DFT results

formula, symmetry, functional, volume per atom [Å^3/atom]
SnGe8C, R3m, DFT-PBEsol, 21.7
Y3Ru2Zn4, C2/m, r2SCAN+SOC, 19.4
W3Ru2Ni, P4/mmm, DFT-PBEsol, 14.0
K2ScTlCl6, R3, PET-MAD-S 1.6+D3(BJ) (machine-learned potential), 30.3